DFT results

## H interstitial segregant at the (103)[010] symmetrical tilt grain boundary in C11b-type MoSi2, 0.99 nm² per solute atom
RPBE results
remark: not checked against measurements
E_seg at the most stable site, relative to a bulk MoSi2 interstitial site (negative = bound): 0.03 eV